DFT results

Within MACE-MPA-0+D3(BJ) (machine-learned potential), Zn₂LaBiO₆ in R3̄, No. 148 is found to have a VRH shear modulus G of 41.58 GPa, a Hill-averaged Young's modulus of 112.5 GPa, a C11 of 208.2 GPa, a C12 of 104.9 GPa, a C13 of 92.33 GPa and a C33 of 163.3 GPa.